Computed values

At the DFT (PBEsol) level, orthorhombic FeP2 (space group Immm) shows a near-Fermi-level density of states (DOS, window half-width ≈ 0.4 eV) of 0.387 states/eV per atom and a largest normal-mode wavenumber at the simulation cell's Brillouin-zone center of 392.4 cm-1. According to OFR2, Lu3ScB8 (space group P6/mmm) (-1% biaxial strain in the (11-20) plane) has a near-Fermi-level density of states (DOS, window half-width ≈ 0.4 eV) of 0.275 states/eV per atom, an E(ε) − E(0) of 3.488 meV per atom and a ⟨σ_∥⟩ (tension positive) of -4.771 GPa. At the hybrid DFT (HSE06) level, Pt3RhCu2Al6 (space group I4mm) (-1% biaxial strain in the (001) plane) shows a near-Fermi-level density of states (DOS, window half-width ≈ 0.4 eV) of 0.272 states/eV per atom, an E(ε) − E(0) of 1.771 meV per atom and a ⟨σ_∥⟩ (tension positive) of -2.017 GPa. At the DFT (LDA) level, VCrSe2 (space group P-4m2) shows a near-Fermi-level density of states (DOS, window half-width ≈ 0.4 eV) of 0.316 states/eV per atom. At the DFT (r2SCAN) level, Ca2Ni2Ga (space group C2/m) shows a near-Fermi-level density of states (DOS, window half-width ≈ 0.4 eV) of 0.533 states/eV per atom. At the DFT (PBEsol) level, Al6N2P2SbAs (space group P1) shows a near-Fermi-level density of states (DOS, window half-width ≈ 0.4 eV) of 0.098 states/eV per atom. According to r²SCAN+D3(BJ)-ATM, HfTa2W3C6 (space group P4/mmm) has a near-Fermi-level density of states (DOS, window half-width ≈ 0.4 eV) of 0.372 states/eV per atom. At the optB88-vdW level, Ti2WAl (space group P4/mmm) shows a near-Fermi-level density of states (DOS, window half-width ≈ 0.4 eV) of 0.689 states/eV per atom. At the DFT (PBEsol) level, orthorhombic HfZrTi2Ta4Ge4 (space group Amm2) (P = 16 GPa) shows a near-Fermi-level density of states (DOS, window half-width ≈ 0.4 eV) of 0.513 states/eV per atom. According to DFT (PBEsol), tetragonal Pt2PdSn (space group P4/mmm) has a near-Fermi-level density of states (DOS, window half-width ≈ 0.4 eV) of 0.333 states/eV per atom, an isotropic shear modulus μ (Hill approximation) of 74.67 GPa, a Young's modulus (Voigt–Reuss–Hill average) of 200.7 GPa, a largest normal-mode wavenumber at the simulation cell's Brillouin-zone center of 198.7 cm-1, a ν_VRH of 0.344 and a longitudinal wave velocity of the polycrystalline aggregate of 4.421 km/s. According to TPSS, Sr2Rh3Mg (space group R-3m) (remark: doubtful: the average over energy may be far from the value at the Fermi level itself, and can even change the other way) has a near-Fermi-level density of states (DOS, window half-width ≈ 0.4 eV) of 0.919 states/eV per atom. At the DFT (r2SCAN) level, orthorhombic Rh3Pd3Zn3InGa2 (space group Cmm2) shows a near-Fermi-level density of states (DOS, window half-width ≈ 0.4 eV) of 0.329 states/eV per atom, a largest normal-mode wavenumber at the simulation cell's Brillouin-zone center of 233.8 cm-1 and an alloy formation enthalpy from the P4mm parent compounds RhPdZnGa and RhPdZnIn of 17.54 meV per atom.